Calculations on Sr2CaO3 in Fddd (at 300 K) with DFT (r2SCAN) yield a frequency ω at which the normalized cumulative κL reaches 50% of 51 1/cm and a frequency ω at which the normalized cumulative κL reaches 90% of 117 1/cm.

With r2SCAN+U, we obtain for LiFe5O8 in P4332 a one-dimensional r.m.s. amplitude of vibration of lithium atoms at 298 K of 0.113 angstrom, a one-dimensional r.m.s. amplitude of vibration of iron atoms at 298 K of 0.065 angstrom and a one-dimensional r.m.s. amplitude of vibration of oxygen atoms at 298 K of 0.074 angstrom.